aqueous cleavage of the Sn-O bond of Sn(CH3)(OH)2-OSn(OH)2CH3 (a cluster model of a tin-oxo resist) by H2PO4⁻, extra explicit waters: 3, etchant: 1 M, path: new group binds to the metal first by ωB97M-V/SMD//B3LYP-D4 (remark: this method missed its lab check; the metal has fewer neighbors than in many solids, so may react far more easily than its film; the metal may hold too few waters; ωB97M-V's barriers on metals are below measured ones; forms with a further bridge, which can be much lower, were left out) → gas-phase electronic energy component of the Gibbs free energy of activation at 25 °C -26.5 kJ/mol, solvation part of ΔG_act (continuum model, T = 25 °C) 70.8 kJ/mol, vibrational zero-point term in the activation Gibbs energy at T = 25 °C -3.4 kJ/mol, thermal correction to ΔH‡ at 25 °C (ZPE not included) 0.4 kJ/mol, ΔG‡ − ΔH‡ at 25 °C (entropic term, −TΔS‡) -2.6 kJ/mol
the aqueous cleavage of the Si-C bond of Si(OH)3-CH2CH2SiH3 (a cluster model of SiC or SiCO) by HF, 3 further explicit waters, etchant at 1 mol/L, associative path by ωB97M-V/SMD//B3LYP-D4 (remark: this method missed its lab check) → gas-phase electronic energy component of the Gibbs free energy of activation at 25 °C 95.7 kJ/mol, solvation part of ΔG_act (continuum model, T = 25 °C) 8.8 kJ/mol, vibrational zero-point term in the activation Gibbs energy at T = 25 °C 4.1 kJ/mol, thermal correction to ΔH‡ at 25 °C (ZPE not included) -2.2 kJ/mol, ΔG‡ − ΔH‡ at 25 °C (entropic term, −TΔS‡) 56.5 kJ/mol
the aqueous cleavage of the Si-O bond of Si(OH)-O at a bridgehead of the cage Si(OSiH2O)3SiH (a cluster model of SiO2) by acid hydrolysis with H3O⁺, 3 further explicit waters, etchant at 1 mol/L, associative path by ωB97M-V/SMD//B3LYP-D4 (remark: this method missed its lab check; probably too high, as the hydronium must stay beside the bond) → gas-phase electronic energy component of the Gibbs free energy of activation at 25 °C -22.5 kJ/mol, solvation part of ΔG_act (continuum model, T = 25 °C) 44.7 kJ/mol, vibrational zero-point term in the activation Gibbs energy at T = 25 °C 5.0 kJ/mol, thermal correction to ΔH‡ at 25 °C (ZPE not included) -5.6 kJ/mol, ΔG‡ − ΔH‡ at 25 °C (entropic term, −TΔS‡) 71.2 kJ/mol
the aqueous cleavage of the Si-O bond of Si(OSiH3)F2-OSiH3 (a cluster model of SiO2) by OH⁻, 3 further explicit waters, etchant at 1 mol/L, associative path by ωB97M-V/SMD//B3LYP-D4 (remark: this method missed its lab check) → gas-phase electronic energy component of the Gibbs free energy of activation at 25 °C 62.5 kJ/mol, solvation part of ΔG_act (continuum model, T = 25 °C) 3.9 kJ/mol, vibrational zero-point term in the activation Gibbs energy at T = 25 °C -4.1 kJ/mol, thermal correction to ΔH‡ at 25 °C (ZPE not included) -2.5 kJ/mol, ΔG‡ − ΔH‡ at 25 °C (entropic term, −TΔS‡) 5.9 kJ/mol
the aqueous cleavage of the Si-H bond of SiH2(SiH3)-H (a cluster model of silicon) by HF, 3 further explicit waters, etchant at 1 mol/L, direct path with no adduct by ωB97M-V/SMD//B3LYP-D4 (remark: this method missed its lab check) → gas-phase electronic energy component of the Gibbs free energy of activation at 25 °C 68.2 kJ/mol, solvation part of ΔG_act (continuum model, T = 25 °C) -23.0 kJ/mol, vibrational zero-point term in the activation Gibbs energy at T = 25 °C -1.2 kJ/mol, thermal correction to ΔH‡ at 25 °C (ZPE not included) -0.1 kJ/mol, ΔG‡ − ΔH‡ at 25 °C (entropic term, −TΔS‡) 45.6 kJ/mol
the aqueous cleavage of the Ge-O bond of Ge(OH)3-OGeH3 (a cluster model of GeO2) by H2O2 (keeping its O-O bond), 3 further explicit waters, etchant at 1 mol/L, associative path by ωB97M-V/SMD//B3LYP-D4 (remark: this method missed its lab check) → gas-phase electronic energy component of the Gibbs free energy of activation at 25 °C -81.8 kJ/mol, solvation part of ΔG_act (continuum model, T = 25 °C) 74.3 kJ/mol, vibrational zero-point term in the activation Gibbs energy at T = 25 °C 2.3 kJ/mol, thermal correction to ΔH‡ at 25 °C (ZPE not included) -4.8 kJ/mol, ΔG‡ − ΔH‡ at 25 °C (entropic term, −TΔS‡) 65.4 kJ/mol
H3O⁺-mediated Ge–O bond hydrolysis in Ge(OH)2F–OGe(OH)3 (GeO2 cluster model) in aqueous solution, 3 additional explicit water molecules, 1 M etchant, associative mechanism by ωB97M-V/SMD//B3LYP-D4 (remark: this method missed its lab check; probably too high, as the hydronium must stay beside the bond) → gas-phase electronic energy component of the Gibbs free energy of activation at 25 °C -28.1 kJ/mol, solvation part of ΔG_act (continuum model, T = 25 °C) -5.9 kJ/mol, vibrational zero-point term in the activation Gibbs energy at T = 25 °C 16.7 kJ/mol, thermal correction to ΔH‡ at 25 °C (ZPE not included) -8.6 kJ/mol, ΔG‡ − ΔH‡ at 25 °C (entropic term, −TΔS‡) 75.0 kJ/mol
the aqueous cleavage of the Ge-N bond of Ge(OH)3-NHGeH3 (a cluster model of germanium oxynitride) by OH⁻, 3 further explicit waters, etchant at 1 mol/L, associative path by ωB97M-V/SMD//B3LYP-D4 (remark: this method missed its lab check) → gas-phase electronic energy component of the Gibbs free energy of activation at 25 °C -111.3 kJ/mol, solvation part of ΔG_act (continuum model, T = 25 °C) 69.9 kJ/mol, vibrational zero-point term in the activation Gibbs energy at T = 25 °C 11.9 kJ/mol, thermal correction to ΔH‡ at 25 °C (ZPE not included) -6.4 kJ/mol, ΔG‡ − ΔH‡ at 25 °C (entropic term, −TΔS‡) 67.9 kJ/mol
the aqueous cleavage of the Si-Cl bond of SiCl(OH)2-Cl by acid hydrolysis with H3O⁺, 3 further explicit waters, etchant at 1 mol/L, associative path by ωB97M-V/SMD//B3LYP-D4 (remark: this method missed its lab check; probably too high, as the hydronium must stay beside the bond) → gas-phase electronic energy component of the Gibbs free energy of activation at 25 °C 14.9 kJ/mol, solvation part of ΔG_act (continuum model, T = 25 °C) -20.0 kJ/mol, vibrational zero-point term in the activation Gibbs energy at T = 25 °C 14.6 kJ/mol, thermal correction to ΔH‡ at 25 °C (ZPE not included) -3.8 kJ/mol, ΔG‡ − ΔH‡ at 25 °C (entropic term, −TΔS‡) 60.7 kJ/mol
Si–N bond cleavage in the silicon nitride cluster model Si(NH2)3-NH2 by two HF molecules in aqueous solution, 3 extra explicit H2O, [preassociated etchant] = 1 M, associative mechanism by ωB97M-V/SMD//B3LYP-D4 (remark: this method missed its lab check; ωB97M-V's Si-N barriers are far below those from measured etch rates) → gas-phase electronic energy component of the Gibbs free energy of activation at 25 °C 36.9 kJ/mol, solvation part of ΔG_act (continuum model, T = 25 °C) 20.9 kJ/mol, vibrational zero-point term in the activation Gibbs energy at T = 25 °C -14.5 kJ/mol, thermal correction to ΔH‡ at 25 °C (ZPE not included) 2.7 kJ/mol, ΔG‡ − ΔH‡ at 25 °C (entropic term, −TΔS‡) -5.7 kJ/mol
Ge–Si bond oxidation by aqueous H2O2/HF in the Ge(SiH3)(OH)2-SiH3 cluster model of SiGe, multi-step oxidation pathway, 3 extra explicit waters, 1 mol L⁻¹ pre-associated etchant by ωB97M-V/SMD//B3LYP-D4 (remark: this method missed its lab check; ωB97M-V's barriers for Ge and SiGe are far above those from measured etch rates) → gas-phase electronic energy component of the Gibbs free energy of activation at 25 °C -26.3 kJ/mol, solvation part of ΔG_act (continuum model, T = 25 °C) 28.8 kJ/mol, vibrational zero-point term in the activation Gibbs energy at T = 25 °C 5.0 kJ/mol, thermal correction to ΔH‡ at 25 °C (ZPE not included) -0.5 kJ/mol, ΔG‡ − ΔH‡ at 25 °C (entropic term, −TΔS‡) 53.5 kJ/mol
aqueous PO(OH)2-OPO(OH)2 + H3O⁺ reaction (acid hydrolysis of the P–O bond, cluster model of phosphosilicate glass), 3 additional explicit water molecules, 1 M etchant, associative mechanism by ωB97M-V/SMD//B3LYP-D4 (remark: this method missed its lab check; probably too high, as the hydronium must stay beside the bond) → gas-phase electronic energy component of the Gibbs free energy of activation at 25 °C 33.0 kJ/mol, solvation part of ΔG_act (continuum model, T = 25 °C) 63.3 kJ/mol, vibrational zero-point term in the activation Gibbs energy at T = 25 °C -13.1 kJ/mol, thermal correction to ΔH‡ at 25 °C (ZPE not included) 0.7 kJ/mol, ΔG‡ − ΔH‡ at 25 °C (entropic term, −TΔS‡) -1.6 kJ/mol
Si-H bond oxidation by HO2⁻ in water (Si cluster model SiH(SiH3)2-H), multistep oxidation in 1 M etchant with 3 extra explicit solvent waters by ωB97M-V/SMD//B3LYP-D4 (remark: this method missed its lab check; probably too high, as this functional overestimates saddles with a long O-O bond) → gas-phase electronic energy component of the Gibbs free energy of activation at 25 °C -35.6 kJ/mol, solvation part of ΔG_act (continuum model, T = 25 °C) 70.8 kJ/mol, vibrational zero-point term in the activation Gibbs energy at T = 25 °C 1.1 kJ/mol, thermal correction to ΔH‡ at 25 °C (ZPE not included) 1.6 kJ/mol, ΔG‡ − ΔH‡ at 25 °C (entropic term, −TΔS‡) 47.6 kJ/mol
wet-etch step in which HBr in water breaks the Ga-N bond of the GaN cluster model Ga(OH)2(H2O)-NH2, microsolvated by 3 additional H2O, c(preassociated etchant) = 1 mol/L, entering ligand first adds to the metal center by ωB97M-V/SMD//B3LYP-D4 (remark: this method missed its lab check; the metal has fewer neighbors than in many solids, so may react far more easily than its film; the metal may hold too few waters; ωB97M-V's barriers on metals are below measured ones) → gas-phase electronic energy component of the Gibbs free energy of activation at 25 °C 15.9 kJ/mol, solvation part of ΔG_act (continuum model, T = 25 °C) 31.4 kJ/mol, vibrational zero-point term in the activation Gibbs energy at T = 25 °C -7.1 kJ/mol, thermal correction to ΔH‡ at 25 °C (ZPE not included) -0.5 kJ/mol, ΔG‡ − ΔH‡ at 25 °C (entropic term, −TΔS‡) 0.0 kJ/mol
aqueous cleavage of the Sn-O bond of Sn(CH3)(OH)2-OSn(OH)2CH3 (a cluster model of a tin-oxo resist) by H2O2 (keeping its O-O bond), extra explicit waters: 3, etchant: 1 M, path: new group binds to the metal first by ωB97M-V/SMD//B3LYP-D4 (remark: this method missed its lab check; the metal has fewer neighbors than in many solids, so may react far more easily than its film; the metal may hold too few waters; ωB97M-V's barriers on metals are below measured ones; forms with a further bridge, which can be much lower, were left out) → gas-phase electronic energy component of the Gibbs free energy of activation at 25 °C 84.9 kJ/mol, solvation part of ΔG_act (continuum model, T = 25 °C) -40.6 kJ/mol, vibrational zero-point term in the activation Gibbs energy at T = 25 °C -17.6 kJ/mol, thermal correction to ΔH‡ at 25 °C (ZPE not included) -2.9 kJ/mol, ΔG‡ − ΔH‡ at 25 °C (entropic term, −TΔS‡) 5.6 kJ/mol
aqueous cleavage of the In-N bond of In(OH)2(H2O)-NHIn(OH)2(H2O) (a cluster model of InN) by H2O2 (keeping its O-O bond), extra explicit waters: 3, etchant: 1 M, path: new group binds to the metal first by ωB97M-V/SMD//B3LYP-D4 (remark: this method missed its lab check; the metal has fewer neighbors than in many solids, so may react far more easily than its film; the metal may hold too few waters; ωB97M-V's barriers on metals are below measured ones; forms with a further bridge, which can be much lower, were left out) → gas-phase electronic energy component of the Gibbs free energy of activation at 25 °C 79.7 kJ/mol, solvation part of ΔG_act (continuum model, T = 25 °C) -11.0 kJ/mol, vibrational zero-point term in the activation Gibbs energy at T = 25 °C -0.7 kJ/mol, thermal correction to ΔH‡ at 25 °C (ZPE not included) -0.5 kJ/mol, ΔG‡ − ΔH‡ at 25 °C (entropic term, −TΔS‡) 0.1 kJ/mol
the aqueous cleavage of the In-N bond of InCl2(H2O)-NH2 (a cluster model of InN) by water, 3 further explicit waters, in pure water, hydrolysis by ωB97M-V/SMD//B3LYP-D4 (remark: this method missed its lab check; the metal has fewer neighbors than in many solids, so may react far more easily than its film; the metal may hold too few waters; ωB97M-V's barriers on metals are below measured ones) → gas-phase electronic energy component of the Gibbs free energy of activation at 25 °C 41.8 kJ/mol, solvation part of ΔG_act (continuum model, T = 25 °C) 13.9 kJ/mol, vibrational zero-point term in the activation Gibbs energy at T = 25 °C -3.5 kJ/mol, thermal correction to ΔH‡ at 25 °C (ZPE not included) -0.6 kJ/mol, ΔG‡ − ΔH‡ at 25 °C (entropic term, −TΔS‡) 1.3 kJ/mol
aqueous-phase peracetic acid oxidation of the Si-Ge bond in a SiH3-GeH3 cluster representing SiGe, one-step oxidation pathway at c_etchant = 1 M, model with 3 additional explicit H₂O by ωB97M-V/SMD//B3LYP-D4 (remark: this method missed its lab check; ωB97M-V's barriers for Ge and SiGe are far above those from measured etch rates) → gas-phase electronic energy component of the Gibbs free energy of activation at 25 °C 103.1 kJ/mol, solvation part of ΔG_act (continuum model, T = 25 °C) -36.6 kJ/mol, vibrational zero-point term in the activation Gibbs energy at T = 25 °C 0.5 kJ/mol, thermal correction to ΔH‡ at 25 °C (ZPE not included) 0.4 kJ/mol, ΔG‡ − ΔH‡ at 25 °C (entropic term, −TΔS‡) 47.5 kJ/mol
splitting of Si(OSiH3)2(OH)–CH3 (a cluster mimicking low-k organosilica) at the Si–C bond by HF2⁻ under aqueous conditions, 3 additional explicit water molecules, 1 M etchant, associative mechanism by ωB97M-V/SMD//B3LYP-D4 (remark: this method missed its lab check) → gas-phase electronic energy component of the Gibbs free energy of activation at 25 °C 47.5 kJ/mol, solvation part of ΔG_act (continuum model, T = 25 °C) 53.1 kJ/mol, vibrational zero-point term in the activation Gibbs energy at T = 25 °C 3.5 kJ/mol, thermal correction to ΔH‡ at 25 °C (ZPE not included) 0.5 kJ/mol, ΔG‡ − ΔH‡ at 25 °C (entropic term, −TΔS‡) 54.2 kJ/mol
Si-N bond breaking in silicon oxynitride (modeled by the cluster Si(OSiH3)2(OH)-NHSiH3) by H2O with assistance from H3PO4 in aqueous solution, 3 additional explicit water molecules, 1 M etchant, associative mechanism by ωB97M-V/SMD//B3LYP-D4 (remark: this method missed its lab check; ωB97M-V's Si-N barriers are far below those from measured etch rates) → gas-phase electronic energy component of the Gibbs free energy of activation at 25 °C -53.2 kJ/mol, solvation part of ΔG_act (continuum model, T = 25 °C) 32.0 kJ/mol, vibrational zero-point term in the activation Gibbs energy at T = 25 °C 17.2 kJ/mol, thermal correction to ΔH‡ at 25 °C (ZPE not included) -2.9 kJ/mol, ΔG‡ − ΔH‡ at 25 °C (entropic term, −TΔS‡) 65.0 kJ/mol
reaction in which H2O2 in water oxidizes the silicon–germanium bond of the SiGe model cluster Si(GeH3)(OH)2-GeH3, multistep oxidation in 1 M etchant with 3 extra explicit solvent waters by ωB97M-V/SMD//B3LYP-D4 (remark: this method missed its lab check; ωB97M-V's barriers for Ge and SiGe are far above those from measured etch rates) → gas-phase electronic energy component of the Gibbs free energy of activation at 25 °C -19.8 kJ/mol, solvation part of ΔG_act (continuum model, T = 25 °C) 55.1 kJ/mol, vibrational zero-point term in the activation Gibbs energy at T = 25 °C 4.5 kJ/mol, thermal correction to ΔH‡ at 25 °C (ZPE not included) -4.6 kJ/mol, ΔG‡ − ΔH‡ at 25 °C (entropic term, −TΔS‡) 64.1 kJ/mol
aqueous cleavage of the Si-N bond of Si(OPO(OH)2)(OH)2-NHSiH3 (a cluster model of nitride in phosphoric acid) by HF, 3 additional explicit water molecules, 1 M etchant, associative mechanism by ωB97M-V/SMD//B3LYP-D4 (remark: this method missed its lab check; ωB97M-V's Si-N barriers are far below those from measured etch rates) → gas-phase electronic energy component of the Gibbs free energy of activation at 25 °C 10.6 kJ/mol, solvation part of ΔG_act (continuum model, T = 25 °C) -0.3 kJ/mol, vibrational zero-point term in the activation Gibbs energy at T = 25 °C 9.2 kJ/mol, thermal correction to ΔH‡ at 25 °C (ZPE not included) -2.0 kJ/mol, ΔG‡ − ΔH‡ at 25 °C (entropic term, −TΔS‡) 6.0 kJ/mol
Ge-Si bond oxidation by H2O2 + H3O⁺ (aqueous, Ge(SiH3)(OH)2-SiH3 cluster as a model for SiGe), multi-step oxidation pathway, 3 extra explicit waters, 1 mol L⁻¹ pre-associated etchant by ωB97M-V/SMD//B3LYP-D4 (remark: this method missed its lab check; ωB97M-V's barriers for Ge and SiGe are far above those from measured etch rates) → gas-phase electronic energy component of the Gibbs free energy of activation at 25 °C -71.6 kJ/mol, solvation part of ΔG_act (continuum model, T = 25 °C) 95.1 kJ/mol, vibrational zero-point term in the activation Gibbs energy at T = 25 °C 5.0 kJ/mol, thermal correction to ΔH‡ at 25 °C (ZPE not included) -1.0 kJ/mol, ΔG‡ − ΔH‡ at 25 °C (entropic term, −TΔS‡) 55.5 kJ/mol
Si-N bond-breaking reaction in wet etching of silicon nitride by aqueous HF plus H3O⁺ (cluster model Si(NH2)F2-N(SiH3)2), 3 extra explicit H2O, [preassociated etchant] = 1 M, associative mechanism by ωB97M-V/SMD//B3LYP-D4 (remark: this method missed its lab check; probably overstates the barrier, as another protonated group would leave first; ωB97M-V's Si-N barriers are far below those from measured etch rates) → gas-phase electronic energy component of the Gibbs free energy of activation at 25 °C 130.5 kJ/mol, solvation part of ΔG_act (continuum model, T = 25 °C) -97.0 kJ/mol, vibrational zero-point term in the activation Gibbs energy at T = 25 °C -0.1 kJ/mol, thermal correction to ΔH‡ at 25 °C (ZPE not included) -2.2 kJ/mol, ΔG‡ − ΔH‡ at 25 °C (entropic term, −TΔS‡) 2.7 kJ/mol